Simulation summary

| compound | symmetry | case | method | remark | result |
|---|---|---|---|---|---|
| C54 TiGe2 | - | (110) slab, 4.3 Å thick | PBEsol | - | density of states within about 0.2 eV of the Fermi level 0.525 states/eV per atom |
| YSc2In2N5 | I4/mmm, No. 139 | (110) slab, 4.6 Å thick | vdW-DF3-opt2 | doubtful: the gap is so narrow that the bands may be crossed or inverted | calculated smallest direct gap 0.019 eV |
| Pd6AuSb2 | C2/m, No. 12 | (010) slab, 6.2 Å thick | PET-OMat-S (machine-learned potential) | - | surface energy 1.03 J/m² |
| Sn4Si4C5Ge3 | P1, No. 1 | neutral Si antisite on the C site (site 3 of 5), 32-atom cell, chemical potentials of the pure elements | r2SCAN | doubtful: it includes the strain energy of another functional's geometry | defect formation energy -0.47 eV |
| TaNb3O8 | Immm | - | PBEsol | - | elastic Debye temperature 556.7 K |
| CsRbTe3 | Cmc2_1, No. 36 | - | HSE06 | - | mean electron mass 0.40 electron masses |
| Mg6In2Ga | Immm, No. 71 | - | MACE-MPA-0 (machine-learned potential) | - | shear modulus (Hill average) 12.71 GPa; Young's modulus (Hill average) 34.28 GPa; highest zone-centre vibration of the computed cell 218.7 cm⁻¹; energy of mixing from Mg8Ga and In8Ga in the I4/mmm structure -57.69 meV/atom; Poisson's ratio (Hill average) 0.348; longitudinal speed of sound in a polycrystal 3.865 km/s |
| Ta4C2SbAs | P-6m2, No. 187 | (11-20) slab, 5.0 Å thick | HSE06 | doubtful: it includes the strain energy of another functional's geometry | surface energy 2.19 J/m² |